Task: estimate the DFT (PBEsol) result for Y3ThN4 in #221.
Answer: bulk modulus K 178 GPa

Q: What does MACE-MPA-0 (machine-learned potential) give for Li4TaBiV2O12 in #146?
A: The bulk modulus K is 95 GPa.

Task: estimate the PET-OMAD-S (machine-learned potential) result for AlIn3PAs3 in #6.
Answer: bulk modulus K 60 GPa

Task: estimate the MACE-MPA-0 (machine-learned potential) result for Na2BrCl in #123.
Answer: bulk modulus K 21 GPa

Task: estimate the DFT (PBEsol) result for NaSbTeSe in #10.
Answer: bulk modulus K 34 GPa

Task: estimate the MS2 result for Sc3InN4 in #221.
Answer: bulk modulus K 208 GPa

Q: What does AM05 give for zincblende indium nitride?
A: The bulk modulus K is 123 GPa.
Measurements on InN (wurtzite, P63mc) find a bulk modulus of 139 GPa (X-ray).

Task: estimate the PET-OMAD-S (machine-learned potential) result for Ta2NbW3C5 in #1.
Answer: bulk modulus K 319 GPa

Q: What does Stillinger-Weber (force field) give for CdHg2Zn3Se6 in #8?
A: The bulk modulus K is 60 GPa.

Q: What does PET-OMat-S (machine-learned potential) give for Hg3ZnCdSeTe4 in #8?
A: The bulk modulus K is 36 GPa.

Q: What does PET-OMat-S (machine-learned potential) give for CoNiSi4 in #123?
A: The bulk modulus K is 151 GPa.

Task: estimate the MACE-MPA-0 (machine-learned potential) result for ZnCd3O4 in #221.
Answer: bulk modulus K 131 GPa

Q: What does Stillinger-Weber (force field) give for Hg4ZnTe5 in #44?
A: The bulk modulus K is 44 GPa.

Q: What does DFT (PBE) give for TaNbN2 in #187?
A: The bulk modulus K is 327 GPa.

Task: estimate the DFT (PBEsol) result for TaNbP2 in #25.
Answer: bulk modulus K 211 GPa

Q: What does SevenNet-0 (machine-learned potential) give for Hf3VSi4Ge4 in #21?
A: The bulk modulus K is 140 GPa.

Q: What does MACE-MPA-0 (machine-learned potential) give for In2AlBO6 in #155?
A: The bulk modulus K is 139 GPa.

Task: estimate the PET-OMat-S (machine-learned potential) result for TaMo3CN3 in #156.
Answer: bulk modulus K 345 GPa

Q: What does PET-OMat-S (machine-learned potential) give for YScInN3 in #12?
A: The bulk modulus K is 161 GPa.

Task: estimate the DFT-LDA result for Y2PN in #123.
Answer: bulk modulus K 120 GPa

Task: estimate the DFT (PBEsol) result for Li4Ga4Si3Ge in #215.
Answer: bulk modulus K 62 GPa

Task: estimate the PET-OMat-S+D3(BJ) (machine-learned potential) result for SnSiS2Se2 in Pm.
Answer: bulk modulus K 36 GPa

Q: What does DFT-LDA give for Cd3ZnTeSSe2 in #8?
A: The bulk modulus K is 60 GPa.

Q: What does PET-OMat-S (machine-learned potential) give for ZrMoN2 in #187?
A: The bulk modulus K is 265 GPa.